Simulation summary

* Cd6Sr2RaAs6 (P-31m, trigonal): HSE energy of mixing from RaCd2As2 and SrCd2As2 in the P-3m1 structure 10.88 meV/atom